DFT results

Calculations on gadolinium disulfide (space group P2₁/c, monoclinic) with r²SCANh (remark: doubtful: the step to a band edge, which was taken from another method's bands, may not hold here) yield a computed bandgap energy of 0.67 eV.